DFT results

Formula & Space group & Case & Functional & Remark & out-of-plane strain normal to (001) [%] \\
\hline
ZrTiNbN$_3$ & I4mm, #107 & (001) biaxial strain, ε = -1% & DFT-PBE & - & 0.483 \\
TaW$_6$ & I4/mmm, #139 & (001) biaxial strain, ε = -0.75% & DFT-PBE & - & 0.602 \\
Hf$_4$ZrN$_5$ & I4/m, #87 & (001) biaxial strain, ε = -1.6% & DFT (r2SCAN) & - & 0.623 \\
copper & - & (001) biaxial strain, ε = +1% & DFT-PBEsol & doubtful & -1.151 \\
Mg$_2$SO & P4/mmm, #123 & (001) biaxial strain, ε = +1% & DFT-PBEsol & - & -0.506 \\
Cs2Pb2Cl3Br3 & P-4m2 & +3% biaxial strain in the (001) plane & DFT-PBE & - & -0.876 \\
MnCoNi6 & P4/mmm & -1.6% biaxial strain in the (001) plane & DFT-PBEsol & - & 1.732 \\
Cu$_2$SiO$_4$ & I4$_1$/amd, #141 & (001) biaxial strain, ε = +1.6% & DFT-PBE & - & -5.166 \\
inverse trirutile Cr$_2$TeO$_6$ & - & (001) biaxial strain, ε = +0.75% & DFT-PBE & not the ground state & -0.435 \\
GaAlWO6 & P-421m & +1% biaxial strain in the (001) plane & DFT-PBE & - & -0.576 \\
FeCo$_2$Ni & P4/mmm, #123 & (001) biaxial strain, ε = +1.2% & DFT-PBEsol & - & -1.396 \\
AlGaAs2 & P-4m2 & +0.8% biaxial strain in the (001) plane & DFT-PBEsol & - & -0.777 \\
niobium phosphide & I4$_1$md, #109 & (001) biaxial strain, ε = +2% & DFT-PBEsol & - & -1.700 \\
Ru$_2$Co$_2$Cu$_3$Al$_7$ & P4mm, #99 & (001) biaxial strain, ε = +0.8% & DFT-PBE & - & -0.971 \\
anatase-type tin dioxide & - & (001) biaxial strain, ε = -1.2% & DFT-PBEsol & - & 1.449 \\
BaPbHf$_2$O$_6$ & P4/mmm, #123 & (001) biaxial strain, ε = -2% & DFT (LDA) & - & 1.063 \\
NaLaRu2O6 & I-42m & -1.6% biaxial strain in the (001) plane & DFT-PBE & - & 1.231 \\
CuTlSe2 & I-42d & -0.75% biaxial strain in the (001) plane & DFT-PBEsol & - & 1.003 \\
cesium lead iodide & P4/mbm, #127 & (001) biaxial strain, ε = +1% & DFT-PBE & - & -0.473 \\
La$_3$Si$_2$ & P4/mbm, #127 & (001) biaxial strain, ε = -2.4% & DFT (r2SCAN) & - & 1.780 \\
niobium monohydride & I4/mmm, #139 & (001) biaxial strain, ε = -1.5% & DFT (r2SCAN) & - & 1.683 \\
MnFeNi$_6$ & P4/mmm, #123 & (001) biaxial strain, ε = +2.4% & DFT-PBE & - & -2.720 \\
SnGe & I$\bar{4}$m2, #119 & (001) biaxial strain, ε = +1.6% & DFT (r2SCAN) & - & -1.401 \\
MgCd$_2$ZnTe$_4$ & I$\bar{4}$, #82 & (001) biaxial strain, ε = -1% & DFT-PBE & - & 1.231 \\